Calculated properties

Rb2TeO3 [P-3] / r2SCAN shifted to the HSE06 gap / refractive index at long wavelengths 1.70 / electronic permittivity 2.90 / refractive index at 589 nm 1.74 / birefringence at long wavelengths 0.087 / birefringence at 589 nm 0.098 / Abbe number 30
C$_{12}$H$_{12}$Cl$_{4}$N$_{2}$O$_{2}$Pu [P$\bar{1}$, triclinic] / r2SCAN+rVV10 / elastic constant (C45) 2.0 GPa / elastic constant (C46) -1.5 GPa / elastic constant (C56) -7.3 GPa